Calculated properties

LAK on r2SCAN geometries predicts that a Ga atom (bonded to 4 O; 3.65 Å from the defect) at interstitial H (charge +1; as a hydroxyl; nearest metals In at 2.7 Å, Zn at 2.8 Å, In at 2.8 Å, In at 3.1 Å and In at 3.1 Å) in a-InGaZnO4 model prepared by cooling at 270 K/ps (remark: such values missed their lab check; a learned potential made the glass; includes a lasting rearrangement of the glass) has a ⁷¹Ga NMR quadrupolar coupling parameter C_Q of 17.2 MHz.